Computed values

rev-vdW-DF2 predicts that IrSF (space group P3m1) (remark: without LO-TO splitting) has a highest optical phonon frequency at Γ of 462 cm-1. PBEsol predicts that NaAlAsH (space group P6<sub>3</sub>mc) (remark: without LO-TO splitting) has a highest optical phonon frequency at Γ of 1607 cm-1.